According to HSEsol, K<sub>2</sub>CuNbSe<sub>4</sub> [Fddd, #70] has a theoretical energy gap of 2.53 eV.

At the HSE06 level, Cs<sub>2</sub>MnVSe<sub>4</sub> [P4<sub>2</sub>22, #93] shows a theoretical energy gap of 1.59 eV.

At the r2SCAN level, Al<sub>2</sub>TaO<sub>5</sub> [P1, #1] shows a theoretical energy gap of 1.44 eV.

According to r2SCAN+U, CuMoF<sub>5</sub> [P-1, #2] has a theoretical energy gap of 1.25 eV.

According to HSE06, Ca<sub>3</sub>CrO<sub>4</sub> [Pmmm, #47] has a theoretical energy gap of 2.20 eV.

According to r2SCAN, SrGa<sub>2</sub>GeSiO<sub>8</sub> [P-1, #2] has a theoretical energy gap of 4.11 eV.

At the HSE06 level, MgVSiO4 [Imma] shows a theoretical energy gap of 3.91 eV.

According to r2SCAN+U, SrMnGeO<sub>5</sub> [Pnnm, #58] has a theoretical energy gap of 2.69 eV.

According to r2SCAN, Ba<sub>2</sub>ThGeO<sub>6</sub> [Fm-3m, #225] has a theoretical energy gap of 5.00 eV.

At the r2SCAN level, Ca2InGaON2 [Pnma] shows a theoretical energy gap of 2.23 eV.

At the HSE06 level, Mn<sub>2</sub>Fe<sub>2</sub>Tc<sub>2</sub>O<sub>9</sub> [P-3c1, #165] shows a theoretical energy gap of 1.86 eV.

According to r2SCAN+U, Fe<sub>3</sub>InRh<sub>2</sub>O<sub>9</sub> [R-3c, #167] has a theoretical energy gap of 1.19 eV.

At the HSE06 level, Y<sub>2</sub>GaP [Cmcm, #63] shows a theoretical energy gap of 0.00 eV.

At the r2SCAN level, V<sub>2</sub>FeIr [Immm, #71] shows a theoretical energy gap of 0.00 eV.

According to r2SCAN, Lu2ZnO4 [Pnma] has a theoretical energy gap of 3.56 eV.

At the r2SCAN+rVV10 level, CuCo(SCN)<sub>4</sub> [P2/m, #10] shows a theoretical energy gap of 0.00 eV.

According to HSE06, LiPN<sub>2</sub> [Pna2<sub>1</sub>, #33] has a theoretical energy gap of 6.44 eV.

At the HSE06 level, Sr<sub>3</sub>Sc<sub>2</sub>O<sub>6</sub> [R-3c, #167] shows a theoretical energy gap of 5.21 eV.

At the GW (G0W0 from r2SCAN) level, BaSb<sub>2</sub>Te<sub>4</sub> [Pnma, #62] (start: r²SCAN) shows a theoretical energy gap of 0.67 eV.

At the r2SCAN level, Gd2Ni2O5 [P21/m] shows a theoretical energy gap of 1.39 eV.

According to r2SCAN+rVV10, Mo<sub>5</sub>P<sub>3</sub> [P2<sub>1</sub>/m, #11] has a theoretical energy gap of 0.00 eV.

At the r2SCAN+rVV10 level, HfNiAs<sub>2</sub> [P4<sub>2</sub>/mmc, #131] shows a theoretical energy gap of 0.00 eV.

According to r2SCAN+rVV10, BiGeTe<sub>3</sub> [R-3, #148] has a theoretical energy gap of 0.63 eV.

At the r2SCAN level, Y3O4 [C2/m] shows a theoretical energy gap of 1.20 eV.

According to HSE06, LiAgFe2Te4 [I-4] has a theoretical energy gap of 1.30 eV.

According to r2SCAN, ZrSnGe [Cmcm, #63] has a theoretical energy gap of 0.00 eV.

At the HSE06 level, Cs<sub>2</sub>Mn<sub>3</sub>S<sub>4</sub> [Ibam, #72] shows a theoretical energy gap of 3.57 eV.

According to HSE06, MnFeTe2 [Pmma] has a theoretical energy gap of 1.00 eV.

At the r2SCAN level, Ca<sub>3</sub>As<sub>2</sub> [Cmcm, #63] shows a theoretical energy gap of 1.34 eV.

According to r2SCAN+rVV10, LaBi<sub>3</sub>O<sub>6</sub> [I4/mmm, #139] has a theoretical energy gap of 1.42 eV.

According to r2SCAN+rVV10, Si<sub>2</sub>S<sub>5</sub> [P-1, #2] has a theoretical energy gap of 2.19 eV.

At the r2SCAN level, YRuVO<sub>6</sub> [Cccm, #66] shows a theoretical energy gap of 0.00 eV.